First-principles data

[r2SCAN] PdNbO4 in #15, treated as non-magnetic: volume = 12.7 Å³/atom
[r²SCAN+U] Rb2Li5TlCo6W4O22 in #143: volume = 15.2 Å³/atom